Mg2Zn4S5Te (space group P3) by SOGGA => CBM effective mass 0.17 mₑ
ordered Mg0.125Hg0.25Zn0.625Se (space group P3m1) by r2SCAN => CBM effective mass 0.09 mₑ